DFT results

crystal & symmetry & case & experiment & theory & remark & result \\
\hline
Ag2Zn5Al & I4/mmm & - & - & GGA-PBEsol & - & cell volume per atom 15 Å³ per atom \\
NaLi5Cl3Br3 & P1 & - & - & HSE06 hybrid DFT & - & density 2.308 g/cm^3; mean nearest-neighbour distance 2.446 Å; cell parameter a 5.806 Å; b 7.043 Å; lattice constant c 8.170 Å; Li–neighbour distance averaged over the 4 closest atoms 2.468 Å \\
TaAg2Cu3 & P4mm & - & - & MACE-MPA-0 (machine-learned potential) & - & C44 64.85 GPa; Poisson's ratio νH in the Hill approximation 0.355; polycrystalline P-wave velocity 3.866 km s⁻¹; transverse elastic wave velocity in the polycrystal 1.834 km s⁻¹; Debye temperature ΘD from the average sound velocity 249.3 K \\
TiNbTaC3 & Imm2, orthorhombic & - & - & mBEEF & - & mean density of states in a window of roughly ±0.2 eV centred on EF 0.299 states/eV per atom \\
Ba2Mg2As2O & I4/mmm & - & - & r2SCAN meta-GGA & - & cell volume per atom 24 Å³ per atom \\
SrIrGa3 & I4mm, tetragonal & - & - & SCAN & - & cell volume per atom 20 Å³ per atom \\
YAlN2 & P3m1, trigonal & - & - & HSE06 hybrid DFT & - & calculated band gap 2.9 eV \\
TaPd & P4/mmm, tetragonal & - & - & r2SCAN meta-GGA & - & cell volume per atom 16 Å³ per atom \\
MnFe2Ga & Fm-3m, cubic & - & - & SevenNet-l3i5 (machine-learned potential) & not the ground state & enthalpy of formation -0.1 eV per atom \\
La2Ge2Se & R-3m & +2.25% shear strain between [0001] and [11-20] & - & r2SCAN-L & doubtful: the cell isn't fully relaxed & mean density of states in a window of roughly ±0.2 eV centred on EF 0.370 states/eV per atom; strain-induced change in total energy 1.692 meV/atom; σ_shear 0.956 GPa \\
In3N2As & P3m1, trigonal & - & - & r2SCAN meta-GGA & - & mean density of states in a window of roughly ±0.2 eV centred on EF 0.140 states/eV per atom \\
FeGa & P6/mmm, hexagonal & - & - & HSE06 hybrid DFT & - & bulk modulus K 96 GPa \\
BaCaCu & P4/nmm & on the lattice of BaCaZn & - & GGA-PBEsol & - & 300 K lattice-scattering resistivity in the basal plane 46.18 μΩ-cm; c-axis ρe-ph at 300 K 53.03 μΩ-cm; λe-ph 0.483; electron mean free path (EMFP) at 300 K 4.195 nm \\
K2MgGeCl6 & R-3, rhombohedral & - & - & GGA-PBEsol & - & hole effective mass mh* harmonically averaged over directions 2.244 m_e \\
InGaSSe2 & Cc, monoclinic & - & - & DFT-LDA & - & calculated minimum direct band gap 1.368 eV \\
Nb8AsP7 & Cmm2, orthorhombic & at 6 GPa & - & GGA-PBEsol & - & cell volume per atom 15 Å³ per atom \\
LiAgSO4 & I-4 & - & - & GGA-PBEsol & - & cell volume per atom 14 Å³ per atom \\
Ba2CuO3 & Immm, orthorhombic & +1% uniaxial strain along [001] & - & r2SCAN meta-GGA & - & maximum first-shell bond length around copper 2.053 Å; mean transverse strain ε_trans -0.316 % \\
Lu3C2 & P-3m1, trigonal & on the lattice of Y3C2 & - & GGA-PBEsol & - & mean density of states in a window of roughly ±0.2 eV centred on EF 0.405 states/eV per atom; direction-averaged Drude plasma frequency 1.917 eV; Drude plasma frequency for light polarized in the basal plane 2.328 eV; intraband plasma energy for polarisation parallel to the c axis 0.440 eV; mean ρ0 × λ over crystal directions 38.28 10⁻¹⁶ Ω m²; product of resistivity and electron mean free path in the ab plane 26.29 10⁻¹⁶ Ω m² \\
TaV2Mo3 & Cmmm, orthorhombic & - & - & PET-MAD-S 1.6 (machine-learned potential) & without LO-TO splitting & highest phonon wavenumber at q = 0 (without LO–TO splitting) 248 cm⁻¹ \\
Cu2CdSiSSe3 & Cm, monoclinic & +1.6% uniaxial strain along [100] & - & GGA-PBEsol & - & lowest zone-center optical phonon frequency (negative if imaginary) 45.65 cm⁻¹ \\
Hf2Zr2TiCrN6 & C2 & - & - & PET-OMat-S (machine-learned potential) & not the ground state & transverse elastic wave velocity in the polycrystal 3.688 km s⁻¹; Debye temperature ΘD from the average sound velocity 547.6 K \\
MoRh2Zn & I4/mmm & - & - & GGA-PBEsol & - & C13 208.1 GPa; C33 376.3 GPa; C44 99.46 GPa; direction-averaged Drude plasma frequency 4.109 eV; Drude plasma frequency for light polarized in the basal plane 4.190 eV; intraband plasma energy for polarisation parallel to the c axis 3.944 eV \\
Sr2Ca & I4/mmm & - & - & OFR2 & doubtful: the average over energy may be far from the value at the Fermi level itself, and can even change the other way & mean density of states in a window of roughly ±0.2 eV centred on EF 1.231 states/eV per atom \\
ScMoN3 & Pmc2_1, orthorhombic & - & - & HSE06 hybrid DFT & - & calculated band gap 1.8 eV \\
Mo2Co5NiAl4 & I4/mmm, tetragonal & - & - & GGA-PBEsol & - & enthalpy of formation -0.4 eV per atom \\
AlB4N5 & Imm2 & - & - & WC & - & enthalpy of formation -1.4 eV per atom \\
Sc2Se2Te & R3m, rhombohedral & - & - & rVV10 & - & electron band mass 0.50 m_e \\
TiIrGeSi & Cmmm, orthorhombic & - & - & HSE06 hybrid DFT & doubtful: it relaxed to a cell whose proportions differ from the given one's by over 8% & mean density of states in a window of roughly ±0.2 eV centred on EF 0.421 states/eV per atom \\
MgSiN2 & P3m1, trigonal & - & MgSiN2 (Pna21): density = 3.14 g/cm³ (ceramic, 300 K) & r2SCAN meta-GGA & - & density 3.090 g/cm^3; mean nearest-neighbour distance 1.778 Å; cell parameter a 3.082 Å; lattice constant c 5.251 Å; Si-site bond distance averaged over the first neighbor shell 1.633 Å \\
KCsMg2As2 & P4mm, tetragonal & - & - & GGA-PBEsol & doubtful & mean high-frequency relative permittivity 7.166; average lattice thermal conductivity at 300 K 2.261 W m⁻¹ K⁻¹; phonon thermal conductivity perpendicular to the c-axis at 300 K 3.074 W m⁻¹ K⁻¹; c-axis lattice thermal conductivity at 300 K 0.635 W m⁻¹ K⁻¹; isotopically pure lattice thermal conductivity κ_pure at 300 K, averaged over x, y and z 2.287 W m⁻¹ K⁻¹; n∞ (orientational average) 2.677 \\
Cu3AsSe3S & R3m & - & - & r2SCAN-L & - & cell volume per atom 21 Å³ per atom \\